| Formula | Space group | Case | Functional | Remark | Isotropic ¹³C hyperfine coupling constant [MHz] | Dipolar ¹³C hyperfine coupling constant T (A∥ = a_iso + 2T) [MHz] | Site spin magnetisation (Voronoi-cell integration) [electrons] |
|---|---|---|---|---|---|---|---|
| diamond (C) | - | substitutional Be, charge 0, spin 1, about Cs symmetry, nucleus: C with 3 C at 1.50 to 1.51 Å and 1 Be at 1.74 Å, with the most spin, mean of 2 alike | PBEsol on HSE06 geometries | - | 23.5 | 16.5 | 0.274 |
| 3C-SiC | F-43m | P on Si's site next to interstitial H, 3C polytype, charge +1, spin 1/2, about C3v symmetry, nucleus: C with 4 Si at 1.86 to 1.89 Å, 4.37 Å from the atom with the most spin, mean of 3 alike | DD-PBE0 on HSE06 geometries | this charge is never the stable one | 23.1 | 1.63 | 0.018 |